Computed values

When a surface Al atom (bonded to 6 Ni and 2 Al, and to O of the adsorbate; 0.2 Å above the adsorbate-free surface's top heavy atom; one of 2 alike) beside intact adsorbed MoO2Cl2 on bare NiAl (110) substrate (coverage 1.08 per nm²) is calculated with RPBE ΔSCF on r2SCAN+rVV10 geometries (remark: its lab check passed, but had no case like this; its calibration, in a metal, may not carry over), the Al 2p3/2 core-level binding energy (CLBE, Fermi-level reference, aligned to one measured peak) is 72.87 eV. We ran r2SCAN ΔSCF on r2SCAN+rVV10 geometries on an Al atom (bonded to 3 Cl, and to F of the surface) of intact adsorbed AlCl3 on α-cristobalite SiO2(101) with 4.9 F per nm² (coverage 0.61 per nm²) (remark: its lab check passed, but had no case like this; its calibration, in a metal, may not carry over) and found that its BE(Al 2p3/2) relative to E_vac of the surface prior to adsorption (single-line experimental calibration) is 81.56 eV.